α-cristobalite SiO2(101) slab bearing 4.9 single silanols (≡Si-OH) per square nanometer of surface, band of the antisymmetric Mo-Cl stretch of Cl bonded to Mo (the higher in wavenumber of 2 such; one mode per cell) at the reacting site after the step O-MoCl4* + SiH4 → O-MoHCl3* + SiH3Cl (earlier: MoCl5 binds at O-H and loses Cl as HCl), cell covering 1.6 square nanometres by r2SCAN+rVV10 (remark: such values missed their lab check in r2SCAN+rVV10; noisy force constants; the product may have lower forms; less sure, as it couples to atoms that were held) => harmonic wavenumber 411 cm-1, harmonic wavenumber with D in place of H 409 cm-1